Calculated properties

crystal; space group; case; method; remark; result
AlB5N6; P-62m; +3% uniaxial strain along [1-100], other dimensions held; GFN1-xTB (tight binding); doubtful; hole mass (harmonic mean over directions) 1.520 m_e
Ge2N2O; #44; +3% uniaxial strain along [010], other dimensions held; PBE; -; "hole mass (harmonic mean over directions) 1.331 m_e; energy relative to the unstrained cell 6.469 meV/atom; uniaxial stress, positive in tension 4.959 GPa"
ordered Mg0.625Cd0.375S; #35; -; PBEsol; -; "hole mass (harmonic mean over directions) 0.578 m_e; energy relative to the P-4 order 1.388 meV/atom"
ordered InSe0.5S0.5; #164; -; LDA; -; "hole mass (harmonic mean over directions) 0.144 m_e; shear modulus (Hill average) 16.25 GPa; Young's modulus (Hill average) 41.71 GPa; elastic constant C11 76.42 GPa; elastic constant C12 25.85 GPa"
Y2Sc3Al2InN8; #25; +3.6% shear strain between [100] and [010]; PBE; -; "hole mass (harmonic mean over directions) 0.438 m_e; energy relative to the unstrained cell 6.781 meV/atom; shear stress 5.080 GPa"
Zn2SnGeO6; #146; +0.75% biaxial strain in the (0001) plane; r2SCAN; doubtful; hole mass (harmonic mean over directions) 3.341 m_e
NaBe2BO3F2; #155; -; PBE; doubtful; hole mass (harmonic mean over directions) 2.440 m_e
Li2Sr2CTe; #31; +1.6% uniaxial strain along [100]; PBEsol; -; "hole mass (harmonic mean over directions) 0.397 m_e; energy relative to the unstrained cell 1.004 meV/atom; uniaxial stress, positive in tension 0.991 GPa"
ordered In0.5Al1.5O3; #146; -; PBEsol; -; hole mass (harmonic mean over directions) 2.092 m_e
SnPtS4; #164; -; rVV10; -; hole mass (harmonic mean over directions) 1.365 m_e
ordered Sc0.75In0.25N; #11; +0.75% uniaxial strain along [100]; PBE; -; "hole mass (harmonic mean over directions) 0.577 m_e; energy relative to the unstrained cell 0.626 meV/atom; uniaxial stress, positive in tension 2.304 GPa"
ordered In0.5Al0.5Sb; #156; +2% uniaxial strain along [11-20]; r2SCAN; -; "hole mass (harmonic mean over directions) 0.133 m_e; energy relative to the unstrained cell 2.810 meV/atom; uniaxial stress, positive in tension 1.384 GPa"